Simulation summary

TaO₂(100)/ZnSe(110) was studied in r2SCAN+rVV10 with HSE06 band edges (remark: this method failed a lab check: a barrier's change between two metals on one substrate), where its electron barrier height equals 0.930 eV and its hole barrier height equals 1.41 eV.